Calculated properties

PBEsol on HSE06 geometries gives the Ga-Ga pair (Ga_Mg–Ga_Mg) in rock-salt magnesium oxide (charge -1, spin 1/2, about C2h symmetry, nucleus: Mg with 6 O at 2.07 to 2.12 Å, 4.23 Å from the atom with the most spin, mean of 2 alike) (remark: this charge is never the stable one) a ²⁵Mg quadrupolar coupling constant CQ of -1.87 MHz and a Voronoi spin population of the atom of 0.004 electrons.